Crystal; Space group; System; Functional; Remark; Result
Ba3CaW2O6F8; P1; -; r²SCAN; -; "cell parameter a 7.057 angstrom; lattice constant b 7.217 angstrom; unit-cell edge length c 7.395 angstrom; mass per unit volume 5.916 g/cm³; ⟨d_NN⟩ 2.129 angstrom"
Al2Co2Ir2MnHf; P-4m2, tetragonal; -; WC; -; net magnetization 0.62 Bohr magnetons per atom
Zn3Sn; Pm-3m, cubic; -; GGA-PBEsol; -; ΔH_f 0.13 eV per atom
Al3GaO4; C2; -2% biaxial strain in the (001) plane; HSE12; -; "theoretical min. direct gap 3.817 eV; median optical transition energy 8.930 eV"
PN2Cl5; P1, triclinic; under 1.5 GPa pressure; evGW@r²SCAN; -; theoretical bandgap energy 7.19 eV
GaInAs2; P3m1, trigonal; -; PBEsol+D3; doubtful: it includes the strain energy of another functional's geometry; ΔH_f -0.22 eV per atom
Co7Mo3W2Nb; R3m, rhombohedral; -; PET-OMat-S (machine-learned potential); -; ΔH_f -0.04 eV per atom
Cd5S4Se; I4/m, tetragonal; uniaxially strained by +2% along [001], zero transverse strain; GGA-PBEsol; -; "energy relative to the unstrained structure 2.962 meV atom⁻¹; σ_uniaxial (tensile > 0) 2.507 GPa"